- orthorhombic BiCdSe2Br in Pnma, No. 62: r²SCAN+rVV10 barycentre of the filled part of the Se 4p band referenced to the valence band edge E_v -1.98 eV, number of electrons in occupied 4p states per Br atom 5.6, barycentre of the filled part of the Br 4p band referenced to the valence band edge E_v -2.17 eV
- monoclinic CsS2IO8 in C2/m, No. 12: DFT-r2SCAN abs(C_Q) for S 9.39 MHz, S NQR frequency ν_NQR (highest line) 4.84 MHz, electric field gradient (EFG) V_zz at iodine nuclei -217 ×10²¹ V/m², iodine electric field gradient (EFG) asymmetry parameter 0.08, abs(C_Q) for I 3611 MHz, I NQR frequency ν_NQR (highest line) 1082 MHz